Al6NiCoPt2 in Pm by DFT-LDA (remark: doubtful: it includes the strain energy of another functional's geometry) -> energy of mixing from PtNiAl3 and PtCoAl3 in the P21/m structure -5.364 meV/atom